crystal; case; method; remark; conduction-band offset from the electrode Fermi level (P away from the interface) [eV]; electron Schottky barrier height with polarization pointing toward the interface [eV]; depth of the valence-band maximum below the electrode Fermi level (P away from the interface) [eV]; p-type Schottky barrier with polarisation pointing towards the interface [eV]
shorted MIM capacitor with a wurtzite Al0.67Sc0.33N(0001) dielectric and Al(111) electrodes; 8 cation planes thick, ordered alloy with zigzag chains of the rarer cation, fcc Al strained to fit the film, abrupt single-domain model, with 1 N added for each outermost cation at its top interface, polarized away from the top interface; PBEsol with a finer k-mesh on r2SCAN+rVV10 geometries; "the same calculation in HSE06 missed its lab check; an electrode reconstructed"; 1.22; 0.80; 1.43; 1.85
short-circuited Pt(001)/PbTiO3(001)/Pt(001) capacitor with a tetragonal P4mm film; 17-cation-layer film, TiO2 termination, biaxial epitaxial strain of -3%, fcc-Pt strained to the film lattice, abrupt monodomain model; PBEsol on r2SCAN+rVV10 geometries; the same calculation in HSE06 missed its lab check; 1.13; 1.36; 0.63; 0.40
a shorted capacitor of tetragonal (P4mm) BaTiO3 (001) between SrO-ended SrRuO3(001) electrodes; 17 cation planes thick, ending in TiO2, cubic perovskite SrRuO3 strained to fit the film, abrupt single-domain model; TASK on r2SCAN+rVV10 geometries; the same calculation in HSE06 missed its lab check; 1.31; 0.52; 1.29; 2.09
ferroelectric Pca2_1 Hf0.5Zr0.5O2(001) film sandwiched between Mo(110) electrodes under short-circuit conditions; monodomain layer 8 cation planes thick, ordered cation sublattice, abrupt junctions, bcc Mo strained to be commensurate with the layer, P measured from cubic fluorite, F-rich upper interface (1/2 extra per outermost cation), polarized away from it; HSE06 band edges on the r2SCAN+rVV10 line-up; this method missed its lab check; 1.83; 1.93; 3.93; 3.82
polar Pca2_1 Hf0.5Zr0.5O2(001) slab between the Ti faces of two TiN(111) electrodes shorted together; thickness 8 cation planes, ordered alloy, NaCl-type TiN strained to the film, abrupt single-domain model, cubic fluorite as the polarization reference, top interface with 1/6 additional O per outermost cation, polarization up (toward the top); HSE06 band edges on the r2SCAN+rVV10 line-up; "this method missed its lab check; sensitive to spin"; 1.30; 1.27; 4.46; 4.49